DFT results

Within DFT-r2SCAN, LuWO4 (space group P2/c) (at 10 GPa) is found to have a frequency of the lowest Γ-point optical mode (negative values denote imaginary frequencies) of 101.9 cm^-1.